{"compound": "anatase TiO2 co-doped with 2 In on Ti and 2 F on O sites per 8 formula units", "system": "lowest arrangement found, stress-free, space group P-421m", "method": "DD-PBE0 on r²SCAN+rVV10 geometries", "remark": "not checked against measurements", "calculated bandgap energy [eV]": 3.77}
{"compound": "Hf0.5Zr0.5O2 (polar orthorhombic, No. 29) doped with Al on 3.12% of cation sites and F on 1.56% of anion sites", "system": "stress-free, one quasi-random Zr16Hf15AlO63F cell", "method": "hybrid DFT (HSE06)", "remark": "not checked against measurements", "calculated bandgap energy (counting any defect levels) [eV]": 5.77}
{"compound": "ZrO2:Lu (Pca2₁, 6.25% cation-site substitution, 1.56% of O sites vacant for charge balance)", "system": "stress-free, one quasi-random Zr30Lu2O63 cell, uniform polarization reversal through the tetragonal structure", "method": "HSE06 on r²SCAN+rVV10 geometries", "calculated bandgap energy (at the transition state) [eV]": 5.25}
{"compound": "tetragonal (P42/nmc) ZrO2:Dy with Dy at a cation-site fraction of 6.25% and compensating V_O at an O-site fraction of 1.56%", "system": "stress-free, one quasi-random Zr30Dy2O63 cell", "method": "hybrid DFT (HSE06)", "remark": "not checked against measurements; 4f levels left out", "calculated bandgap energy (counting any defect levels) [eV]": 5.68}
{"compound": "Ga-substituted Al0.83Sc0.17N in the zinc blende structure, with a Ga cation site fraction of 16.7%", "system": "stress-free, one quasi-random Al32Sc8Ga8N48 cell", "method": "HSE06 on r²SCAN+rVV10 geometries", "remark": "this method missed its lab check", "calculated bandgap energy (counting any defect levels) [eV]": 4.34}
{"compound": "rutile TiO2 with 1 Pb for Ti and 2 Ta for Ti in 8 formula units", "system": "lowest arrangement found, stress-free, space group Cm", "method": "DFT (LDA)", "remark": "not checked against measurements", "calculated bandgap energy [eV]": 1.47}
{"compound": "ZrO2:Al (Pca2₁, 12.5% cation-site substitution, 3.12% of O sites vacant for charge balance)", "system": "stress-free, one quasi-random Zr28Al4O62 cell", "method": "r²SCAN+rVV10", "remark": "not checked against measurements; the polar phase is strongly distorted", "calculated bandgap energy (counting any defect levels) [eV]": 4.24}
{"compound": "Gd-substituted Al0.75Sc0.25N in the zinc blende structure, with a Gd cation site fraction of 4.17%", "system": "stress-free, one quasi-random Al34Sc12Gd2N48 cell", "method": "DFT (r2SCAN)", "remark": "the same calculation in HSE06 missed its lab check; 4f levels left out", "calculated bandgap energy (counting any defect levels) [eV]": 3.14}
{"compound": "periodic (100) heterostructure of rutile-structured TiO2 and HfO2", "system": "1 and 1 cation planes in turn, stress-free, space group Cmm2", "method": "HSE06 on r²SCAN+rVV10 geometries", "remark": "not checked against measurements", "calculated bandgap energy [eV]": 4.24}
{"compound": "lutetium-doped wurtzite Al0.83Sc0.17N (12.5% of cation sites)", "system": "stress-free, one quasi-random Al34Sc8Lu6N48 cell, uniform polarization reversal through the layered hexagonal structure", "method": "HSE06 on r²SCAN+rVV10 geometries", "calculated bandgap energy (at the transition state) [eV]": 3.04}
{"compound": "wurtzite AlN with 8.33% Ga and 8.33% Lu on the cation sublattice", "system": "stress-free, one quasi-random Al40Ga4Lu4N48 cell", "method": "DFT (r2SCAN)", "remark": "the same calculation in HSE06 missed its lab check", "calculated bandgap energy (counting any defect levels) [eV]": 4.18}
{"compound": "La-doped m-ZrO2 (P21/c, 12.5% cation substitution, charge-compensating vacancies at 3.12% of O sites, dopants sequentially filling neighboring cation planes normal to the polar-phase b axis)", "system": "stress-free, Zr28La4O62 cell", "method": "DFT (PBEsol)", "remark": "not checked against measurements", "calculated bandgap energy (counting any defect levels) [eV]": 3.41}